DFT results

formula  space group  theory  volume [Å³ per atom]
CoSnF4  P21/c  r2SCAN+U+rVV10  13.6
orthorhombic SrAg$_{3}$GaSe$_{4}$  I222, No. 23  r²SCAN  23.6
orthorhombic AsTeF  Cmc2$_{1}$, No. 36  r2SCAN+rVV10  22.8
monoclinic CsRbCu$_{4}$F$_{12}$  P2$_{1}$, No. 4  r2SCAN+rVV10  14.1